{"compound": "CH3OH* → CH2OH* + H* on Ru(10-15) precovered with 2.2 tmm nm⁻²", "system": "1.35 nm² cell, tmm: trimethylenemethane", "method": "RPBE//rev-vdW-DF2", "remark": "the layer has a lower arrangement that the search missed; the barrier may be far too high, as the path may not begin at the reactant's lowest pose; counts from the reactant's rearranged layer; the top may be too high, as its layer is in a higher form than the reactant's; the search may have missed a lower arrangement of the layer", "ΔETS relative to the clean surface (gas-phase reference for both) [eV]": 0.26}